When Ba2PtIn2BiAs2 in P3m1 is calculated with r2SCAN+rVV10, the formation energy is -0.77 eV/atom. We ran r2SCAN+rVV10 on Th$_{3}$O$_{2}$S$_{3}$ in #139 and found that its formation energy is -2.93 eV/atom. When Na$_{2}$Sr$_{5}$LaPt$_{2}$ in #5 (no spin) is calculated with DFT (r2SCAN), the formation energy is -0.38 eV/atom. When CoAu$_{2}$AlO$_{4}$ in #10 is calculated with DFT (r2SCAN), the formation energy is -1.51 eV/atom. We ran DFT (r2SCAN) on LaNdRhIrO$_{6}$ in #8 and found that its formation energy is -2.25 eV/atom. When NaMoOBr$_{2}$F$_{3}$ in #12 is calculated with rev-vdW-DF2, the formation energy is -1.96 eV/atom. When InHf$_{6}$N$_{4}$ in #166 (no spin) is calculated with DFT (r2SCAN), the formation energy is -1.46 eV/atom. When K$_{2}$MgSb in #63 is calculated with DFT (r2SCAN), the formation energy is -0.39 eV/atom. We ran DFT (r2SCAN) on NdCd$_{3}$P$_{3}$ in #194 and found that its formation energy is -0.63 eV/atom. When NaNiF$_{5}$ in #19 is calculated with DFT (r2SCAN), the formation energy is -2.12 eV/atom. When BaAuTiTaO$_{6}$ in #216 is calculated with hybrid DFT (HSE06), the formation energy is -2.46 eV/atom. When PbSnS$_{2}$ in #160 is calculated with DFT (r2SCAN), the formation energy is -0.52 eV/atom. We ran DFT (r2SCAN) on Y$_{2}$ScN$_{3}$ in #164 and found that its formation energy is -1.98 eV/atom. We ran DFT (r2SCAN) on MgGeAsP in #24 and found that its formation energy is -0.38 eV/atom. When Sn$_{4}$S$_{5}$ in #198 is calculated with r2SCAN+rVV10, the formation energy is -0.42 eV/atom. When CdBi$_{3}$ in #221 is calculated with r2SCAN+rVV10, the formation energy is 0.19 eV/atom. When ZrSn$_{2}$Se$_{4}$ in #55 is calculated with r2SCAN+rVV10, the formation energy is -0.91 eV/atom. When LiCuAs$_{3}$P in #4 is calculated with r2SCAN+rVV10, the formation energy is -0.20 eV/atom. We ran DFT (r2SCAN) on NdCoC$_{2}$ in #9 and found that its formation energy is -0.31 eV/atom. We ran DFT (r2SCAN) on La$_{3}$CuNi$_{2}$O$_{9}$ in #165 and found that its formation energy is -2.42 eV/atom. We ran DFT (r2SCAN) on ZnWN$_{2}$ in #194 and found that its formation energy is -0.41 eV/atom. When Sc$_{4}$Hf$_{2}$TaWOs$_{8}$ in #123 is calculated with DFT (r2SCAN), the formation energy is -0.56 eV/atom. When BaMgPt$_{2}$O$_{6}$ in #20 is calculated with DFT (r2SCAN), the formation energy is -1.69 eV/atom. When NbGeAs in #129 is calculated with DFT (r2SCAN), the formation energy is -0.51 eV/atom.